{"compound": "a 2-atom Al cluster on monolayer MoS2", "system": "lowest form found, unreacted with the surface", "method": "HSE06+D3(BJ)//r²SCAN+rVV10", "remark": "the same calculation in r2SCAN+rVV10 missed its lab check; the program warned about an electronic state", "per-atom dissociation energy of the supported cluster into isolated adatoms [eV]": 0.06, "binding energy of one atom to the rest of the adsorbed cluster, relative to an isolated adatom (positive if bound) [eV]": 0.11}